Calculated properties

Li3NbO4 (C2/m), element: Li
functional: r2SCAN
calculated bandgap of the Li-filled structure: 1.18 eV